First-principles data

At the r2SCAN meta-GGA level, InNiSe$_2$ (Cc) shows a mean atomic volume of 24.0 Å³ per atom.

At the r2SCAN+rVV10 level, IrAt$_3$ (C2/m) shows a mean atomic volume of 35.5 Å³ per atom.

At the r2SCAN meta-GGA level, GaNbTaC (P$\bar{6}$m2) shows a mean atomic volume of 14.3 Å³ per atom.

According to r2SCAN meta-GGA, Au$_2$Ag$_3$Y$_2$ (Cmmm) has a mean atomic volume of 21.4 Å³ per atom.

According to r2SCAN meta-GGA, Ga$_9$Pd$_2$Sr$_3$ (Immm) has a mean atomic volume of 20.1 Å³ per atom.

According to r2SCAN meta-GGA, Zn$_3$Ag$_2$Pd (P4/mmm) has a mean atomic volume of 15.0 Å³ per atom.

At the r2SCAN meta-GGA level, Fe$_6$Ti$_5$Zr (Cmmm) shows a mean atomic volume of 13.2 Å³ per atom.

According to r2SCAN meta-GGA, Y3Pd2Ga7 (Cmmm) has a mean atomic volume of 19.4 Å³ per atom.

At the r2SCAN meta-GGA level, ZrCu$_3$S$_4$ (Amm2) shows a mean atomic volume of 18.0 Å³ per atom.

At the r2SCAN meta-GGA level, SnAl$_5$Sr$_2$Ba$_3$ (P$\bar{6}$m2) shows a mean atomic volume of 31.4 Å³ per atom.

According to r2SCAN meta-GGA, YPd2Zn9 (I41/amd) has a mean atomic volume of 15.5 Å³ per atom.

According to r2SCAN meta-GGA, AmLi$_2$O$_3$ (Cmmm) has a mean atomic volume of 12.2 Å³ per atom.